{"formula": "tetragonal Bi2Au2Ba", "sg": "I4/mmm", "case": "(213) face", "xc": "r2SCAN+rVV10", "surface energy [J/m²]": 0.67}
{"formula": "orthorhombic ZnSrO2", "sg": "Pnma", "case": "(101) face", "xc": "r2SCAN+rVV10", "surface energy [J/m²]": 1.11}
{"formula": "trigonal Al3Tc3Zr2Sc4", "sg": "P-3m1", "case": "(0001) face", "xc": "r2SCAN meta-GGA", "surface energy [J/m²]": 1.77}
{"formula": "tetragonal ordered Ge0.0625Si0.9375C", "sg": "P-42m", "case": "(110) face", "xc": "r2SCAN meta-GGA", "surface energy [J/m²]": 3.15}
{"formula": "orthorhombic SF7B", "sg": "Pnma", "case": "(102) face", "xc": "r2SCAN meta-GGA", "surface energy [J/m²]": 0.07}
{"formula": "rhombohedral InYTe2", "sg": "R-3m", "case": "(0001) face", "xc": "r2SCAN+rVV10", "surface energy [J/m²]": 0.27}
{"formula": "Ta3B3N", "sg": "Cmcm", "case": "(010) surface", "xc": "r2SCAN meta-GGA", "surface energy [J/m²]": 1.83}
{"formula": "monoclinic Se8S", "sg": "C2", "case": "(310) face", "xc": "r2SCAN+rVV10", "surface energy [J/m²]": 0.18}
{"formula": "orthorhombic GaZn2Y", "sg": "Cmcm", "case": "(100) face", "xc": "r2SCAN meta-GGA", "surface energy [J/m²]": 1.40}
{"formula": "tetragonal ordered Na0.5Li0.5Ca2SbO", "sg": "P4/mmm", "case": "(201) face", "xc": "r2SCAN+rVV10", "surface energy [J/m²]": 1.01}
{"formula": "orthorhombic Ba3KO2", "sg": "Pmmn", "case": "(001) face", "xc": "r2SCAN meta-GGA", "surface energy [J/m²]": 0.12}
{"formula": "MgTiB4", "sg": "Pmmm", "case": "(012) surface", "xc": "r2SCAN meta-GGA", "surface energy [J/m²]": 2.79}
{"formula": "Cu2SiP2", "sg": "I-42d", "case": "(103) surface", "xc": "r2SCAN meta-GGA", "surface energy [J/m²]": 0.91}
{"formula": "AgCdAuGeTe4", "sg": "I-4", "case": "(116) surface", "xc": "r2SCAN meta-GGA", "surface energy [J/m²]": 0.32}
{"formula": "tetragonal Ni2YSi2", "sg": "I4/mmm", "case": "(103) face, treated as non-magnetic", "xc": "r2SCAN meta-GGA", "surface energy [J/m²]": 1.58}
{"formula": "tetragonal PdBa4As2", "sg": "I-42d", "case": "(310) face", "xc": "r2SCAN+rVV10", "remark": "may be polar", "surface energy [J/m²]": 0.71}
{"formula": "monoclinic WK3N3", "sg": "C2/m", "case": "(110) face", "xc": "r2SCAN meta-GGA", "surface energy [J/m²]": 0.43}
{"formula": "Ti5Pt3", "sg": "P63/mcm", "case": "(10-10) surface", "xc": "DFT (PBEsol)", "surface energy [J/m²]": 2.11}
{"formula": "orthorhombic TaAg2NaSeS3", "sg": "Pmn2_1", "case": "(120) face", "xc": "r2SCAN+rVV10", "remark": "perhaps lowered by a distortion", "surface energy [J/m²]": 0.29}
{"formula": "AgScGeSe3", "sg": "R3m", "case": "(01-18) surface", "xc": "r2SCAN meta-GGA", "surface energy [J/m²]": 0.32}
{"formula": "trigonal V2NH", "sg": "P-3m1", "case": "(01-11) face, same facet, different termination", "xc": "DFT (PBEsol)", "surface energy [J/m²]": 1.16}
{"formula": "tetragonal ordered K0.5Na0.5LiMgSiS4", "sg": "P-4", "case": "(101) face", "xc": "r2SCAN+rVV10", "surface energy [J/m²]": 0.57}
{"formula": "tetragonal Ta2RuO6", "sg": "P4_2/mnm", "case": "(100) face", "xc": "r2SCAN meta-GGA", "surface energy [J/m²]": 1.64}
{"formula": "AgBiTi2O6", "sg": "Pmc21", "case": "(210) surface", "xc": "r2SCAN+rVV10", "surface energy [J/m²]": 1.12}